DFT results

CsKGaCl5 (Imm2) by DFT (PBEsol) -> mean electronic relative permittivity 2.675, long-wavelength refractive index (mean over directions) 1.635
AlY2Zn (P4/mmm, No. 123) by DFT (PBEsol) -> longitudinal speed of sound in a polycrystal 4.941 km/s, transverse speed of sound in a polycrystal 2.860 km/s, elastic Debye temperature 335.9 K